Computed values

## ReMoW$_{2}$S$_{8}$, freestanding sheet
GGA-PBEsol results
work function Φ: 4.26 eV

## orthorhombic Mo$_{2}$CoNi (110) (space group Pmmm), 6.5 Å film
GGA-PBEsol results
work function Φ: 5.05 eV

## epsilon-Ag$_{3}$Sn (100) (space group Pmmn), 9.5 Å film
PBE+D3 results
work function Φ: 4.44 eV

## tetragonal NiFe (110) (space group P4/mmm), 3.4 Å film
GGA-PBE results
work function Φ: 4.29 eV

## FeB-type TiSi (space group Pnma), (001) surface, 7.5 Å film
GGA-PBEsol results
work function Φ: 4.12 eV

## orthorhombic AgCuPdSn (100) (space group Pmn2$_{1}$), 9.0 Å film
GGA-PBE results
work function Φ: 4.52 eV

## Fe, film with its surfaces parallel to the (111) planes, about 8 Å thick
PW91 results
work function Φ: 3.92 eV

## TiTaCoAl3 (space group Amm2), (010) surface, 3.8 Å film
GGA-PBEsol results
work function Φ: 4.01 eV

## trigonal Ni$_{2}$In$_{3}$ (0001) (space group P-3m1), 15.8 Å film
LDA results
work function Φ: 4.47 eV

## TaWGe2Si2, (100) film, about 8 Å thick (on the ordered crystal's own axes)
GGA-PBEsol results
work function Φ: 4.38 eV

## HfVSi (space group P4/nmm), (100) surface, 7.2 Å film
GGA-PBEsol results
work function Φ: 4.19 eV

## orthorhombic HfTiN$_{2}$ (001) (space group Pmmn), 6.2 Å film
r2SCAN+SOC results
work function Φ: 3.44 eV

## trigonal CoI$_{2}$ (space group P-3m1), freestanding sheet, 4 layers
rev-vdW-DF2 results
work function Φ: 4.80 eV

## tetragonal Ga$_{2}$SbAs (space group P4mm), freestanding sheet, 1 layer
PBE+D3(BJ) results
remark: doubtful
work function Φ: 4.66 eV

## orthorhombic Sn$_{2}$Si$_{3}$CGe$_{4}$ (010) (space group Imm2), 6.0 Å film
GGA-PBE results
work function Φ: 4.75 eV

## WC-type MoC (11-20), 10.2 Å film
GGA-PBE results
work function Φ: 4.22 eV
observed: MoC (phase not stated): work function = 3.8 eV